Br2 Cl1 In2 Na1 (space group I4/mmm); HSE06; calculated band gap 2.5 eV
Cr3Ge (space group Pm-3m); HSE06; calculated band gap 0.0 eV [experiment: Cr3Ge (A15, Pm-3n): band gap = 0 eV (a metal, no gap)]
Cd5 Mg1 S4 Te2 (space group P1); r2SCAN; volume 28 Å³/atom
Fe2 Ga1 Ti3 (space group P4/mmm); PBEsol; elastic constant C33 196.4 GPa; elastic constant C44 85.90 GPa; Poisson's ratio (Hill average) 0.315; longitudinal speed of sound in a polycrystal 6.302 km/s; transverse speed of sound in a polycrystal 3.277 km/s; elastic Debye temperature 460.1 K
N3 V1 Zr2 (space group Immm); revTPSS; magnetic moment 0.3 μB/atom
C1 Ge1 Si2 (space group Pmn2_1), +2.4% [010] uniaxial strain; PBEsol; volume 15 Å³/atom
In3 Pd2 Rh1 (space group P4/mmm); PET-MAD-S 1.6 (machine-learned potential); elastic constant C44 63.14 GPa; Poisson's ratio (Hill average) 0.379; longitudinal speed of sound in a polycrystal 3.922 km/s; transverse speed of sound in a polycrystal 1.730 km/s; elastic Debye temperature 225.3 K
Li3Ga (space group Fm-3m), -2.4% biaxial strain in the (110) plane; PET-OMat-S (machine-learned potential); energy relative to the unstrained cell 3.932 meV/atom; mean in-plane stress, positive in tension -1.726 GPa